r2SCAN predicts that RhMg4Ca (No. 51) has a nearest neighbours (Mg–Rh) of 2.63 Å and a nearest neighbours (Ca–Rh) of 2.97 Å.